First-principles data

* bare (001) surface of monoclinic HfO₂, surface Hf atom (bonded to 4 O, and to 2 Cl of the adsorbate; 0.8 Å below the adsorbate-free surface's top heavy atom) beside intact adsorbed ZrCl4, coverage 0.95 per nm²: HSE06 ΔSCF on r²SCAN+rVV10 geometries (remark: its lab check passed, but had no case like this; the surface is metastable, as it has a lower form; partly dissociated, with a bond stretched by over 18%; its calibration, in a metal, may not carry over; a bond of the surface opens; less sure for a transition metal in a compound) Hf 4f7/2 binding energy (referenced to the vacuum level of the adsorbate-free surface, calibrated to one measured line) 22.41 eV
* Si0.5Ge0.5(100), with OH on each dimer's Si and H on its Ge, on alternate sides of the row, Hf atom (in C8H25HfN4; bonded to 4 N, and to O of the surface) of reacted Hf(NMe2)4 (turned into C8H25HfN4 (with H from the slab, on O)), coverage 0.82 per nm²: PBEsol ΔSCF on r²SCAN+rVV10 geometries (remark: its lab check passed, but had no case like this; one random arrangement of the alloy; its calibration, in a metal, may not carry over; other products may be lower; less sure for a transition metal in a compound) Hf 4f7/2 binding energy (referenced to the vacuum level of the adsorbate-free surface, calibrated to one measured line) 19.46 eV
* amorphous SiO2 with 4.1 F per nm², Hf atom (bonded to 11 C and O, and to F of the surface) of intact adsorbed Hf(MeCp)2Me(OMe), coverage 0.69 per nm²: PBEsol ΔSCF on r²SCAN+rVV10 geometries (remark: its lab check passed, but had no case like this; one small patch, and a learned potential made the glass; the surface is metastable, as it has a lower form; partly dissociated, with a bond stretched by over 18%; its calibration, in a metal, may not carry over; less sure for a transition metal in a compound) Hf 4f7/2 binding energy (referenced to the vacuum level of the adsorbate-free surface, calibrated to one measured line) 21.56 eV
* bare Ru(0001), Hf atom (bonded to 4 O, and to Ru of the surface) of intact adsorbed Hf(OtBu)4, coverage 0.63 per nm²: r²SCAN ΔSCF on r²SCAN+rVV10 geometries (remark: its lab check passed, but had no case like this; its calibration, in a metal, may not carry over; less sure for a transition metal in a compound) E_B(Hf 4f7/2) (E_F = 0, calibrated to one experimental line) 15.33 eV
* hydrogen-terminated diamond(111) with one H per top C atom, Hf atom (in Cl3Hf; bonded to 3 Cl, and to C of the surface) of the adsorbed product of the step C-H* + HfCl4 → C-HfCl3* + HCl, coverage 1.14 per nm²: HSE06 ΔSCF on r²SCAN+rVV10 geometries (remark: its lab check passed, but had no case like this; its calibration, in a metal, may not carry over; the product may have lower forms; less sure, as electrons probably drifted into a level that the hole pulls down; less sure for a transition metal in a compound) Hf 4f7/2 binding energy (referenced to the vacuum level of the adsorbate-free surface, calibrated to one measured line) 21.55 eV
* bixbyite (Ia-3) In₂O₃ with a hydroxylated (111) face carrying bridging OH at an areal density of 3.4 nm⁻², Hf atom (in Cl3Hf; bonded to 3 Cl, and to 3 O of the surface) of reacted HfCl4 (split into Cl3Hf (on In and O) and Cl (on In)), coverage 0.56 per nm²: HSE06 ΔSCF on r²SCAN+rVV10 geometries (remark: its lab check passed, but had no case like this; its calibration, in a metal, may not carry over; other products may be lower; less sure for a transition metal in a compound) Hf 4f7/2 binding energy (referenced to the vacuum level of the adsorbate-free surface, calibrated to one measured line) 21.08 eV